First-principles data

Crystal  Space group  System  Method  Remark  Result
V₂MoTe₆  C2/m, #12  [010] axis strained uniaxially by -0.75%  rVV10  doubtful  density of states within about 0.2 eV of the Fermi energy 0.451 states/eV per atom
Ti₃Co  Immm, #71  [100], [001] shear strain component = +1.5%  DFT-r2SCAN  without LO-TO splitting  highest optical phonon frequency at Γ 310 1/cm
NaIr3B  P6/mmm  -  PET-OMAD-S (machine-learned potential)  -  C44 6.38 GPa; Poisson's ratio from the Hill-averaged bulk and shear moduli 0.415
chalcopyrite BeSiN2  I-42d  -  DFT-r2SCAN  -  formation enthalpy -1.44 eV/atom
Sn₃S₂Se₄  P-3m1, #164  -  rVV10  -  theoretical minimum direct band gap 0.545 eV
Sr₂SiF₈  C2/m, #12  [001] axis strained uniaxially by +2%  DFT-PBEsol  -  V/N 14.2 Å3/atom
ordered CeMnSi₀.₂₅Ge₀.₇₅  I4mm, #107  at a pressure of 20 GPa  SG4  -  V/N 15.9 Å3/atom
V₈Pd  I4/mmm, #139  -  DFT-r2SCAN  -  density of states within about 0.2 eV of the Fermi energy 1.000 states/eV per atom
CdMgZnS₃  Cc, #9  -  DFT-PBEsol  -  formation enthalpy -0.96 eV/atom
ScZrIn  P63/mmc  -  DFT-PBEsol  without LO-TO splitting  highest optical phonon frequency at Γ 230 1/cm
fluorite-type LuH₂  Fm-3m, #225  [001], [110] shear strain component = +4.5%  DFT-PBEsol  -  lowest zone-centre optic mode frequency (negative when imaginary) 955.5 1/cm; electron-phonon coupling strength λ 0.267; electron mean free path at 300 K 11.81 nm
CaLa₂TiO₆  R3, #146  fixed CaLa₂HfO₆ cell  DFT-PBEsol  -  lowest zone-centre optic mode frequency (negative when imaginary) 104.1 1/cm; average electronic part of the relative permittivity 4.905; zero-frequency electronic refractive index (directional average) 2.215; linear birefringence (e-ray index minus o-ray index) -0.068
LaGa₆Al  P4/mmm, #123  -  PET-MAD-S 1.6 (machine-learned potential)  without LO-TO splitting  highest optical phonon frequency at Γ 282 1/cm
ordered Sr₀.₅Ca₀.₅Sc₂O₄  F-43m, #216  -  PET-OMat-S (machine-learned potential)  -  V/N 14.1 Å3/atom
ZrTiMoPd  F-43m, #216  -  PET-MAD-S 1.6 (machine-learned potential)  -  V/N 17.0 Å3/atom
NaY2AgSe4  P2/m  -  PET-OMAD-S+D3(BJ) (machine-learned potential)  -  isotropic shear modulus μ (Hill approximation) 26.00 GPa; Hill Young's modulus EH 67.76 GPa; Poisson's ratio from the Hill-averaged bulk and shear moduli 0.303; longitudinal wave velocity of the polycrystalline aggregate 4.021 km/s; speed of sound (shear waves, polycrystal) 2.137 km/s; ΘD (elastic) 250.8 K
Pt₄GaGe  P4/mmm, #123  -  WC  -  theoretical band gap 0.00 eV
NbPtSi  P4/nmm, #129  -  DFT-HSE06  -  theoretical band gap 0.00 eV
NbTe₂H  R3m, #160  -  vdW-DF  -  V/N 22.9 Å3/atom
Cu₂ZrSe₃  C2/m, #12  -  DFT-HSE06  -  D_calc 5.868 g/cm^3; avg. NN distance rNN 2.448 Å; unit-cell edge length a 19.30 Å; lattice parameter b 3.889 Å; lattice parameter c 6.905 Å; interaxial angle β in the conventional cell 96.17 °
LaCuGaAl2  Imm2  -  DFT-HSE06  -  theoretical band gap 0.00 eV
Cs₂SrCdBi₂  P-4m2, #115  -  DFT-HSE06  -  ΘD (elastic) 116.4 K
V6Zn2C  I4/mmm  -  DFT-PBEsol  -  ΘD (elastic) 506.9 K
MgLaPd₂Al  I-4m2, #119  -  DFT-r2SCAN  -  formation enthalpy -0.76 eV/atom